## CoF₄Fe (space group No. 30)
r2SCAN+U results
atomic volume: 12 A^3/atom

## AgSY₃ (space group No. 62)
r2SCAN+rVV10 results
atomic volume: 25 A^3/atom

## P₄SiSr₄ (space group No. 218)
r2SCAN+rVV10 results
atomic volume: 27 A^3/atom

## FePd₅Pt₂ (space group No. 55)
r2SCAN results
atomic volume: 15 A^3/atom

## Ba₂O₈Rh₃ (space group No. 12)
r2SCAN results
atomic volume: 15 A^3/atom

## Mn₅Pd₄Pt (space group No. 47)
r2SCAN results
atomic volume: 15 A^3/atom

## I₆MgRb₂Sr (space group No. 148)
r2SCAN+rVV10 results
atomic volume: 43 A^3/atom

## Pu2SeS2 (space group Immm)
r2SCAN+rVV10 results
atomic volume: 30 A^3/atom

## SnSr (space group No. 63)
r2SCAN results
atomic volume: 35 A^3/atom

## Al₂Pd₃Sr (space group No. 63)
r2SCAN results
atomic volume: 20 A^3/atom

## Mn₃RuTa₄ (space group No. 47)
r2SCAN results
atomic volume: 15 A^3/atom

## La₃S₆Tl (space group No. 36)
r2SCAN+rVV10 results
atomic volume: 27 A^3/atom

## LaYGa2O6 (space group Pmc21)
r2SCAN results
atomic volume: 11 A^3/atom

## Mg3ZrZn4 (space group P4/mmm)
r2SCAN results
atomic volume: 17 A^3/atom

## AlIn₂Pt₉ (space group No. 123)
r2SCAN results
atomic volume: 16 A^3/atom

## Fr₄O₅Rh (space group No. 79)
r2SCAN results
atomic volume: 24 A^3/atom